At the r2SCAN on HSE06 geometries level, the zirconium–zirconium complex (Zr_{Hf}–Zr_{Hf}) in HfO2 (space group Pca2_1) (defect charge -1, electron spin 1/2, point symmetry ~C1) (remark: the electron may be partly the host's own) shows a net spin on all the Hf atoms of 0.11 electrons, a net spin on all the O atoms of 0.31 electrons and a net spin on all the Zr atoms of 0.58 electrons.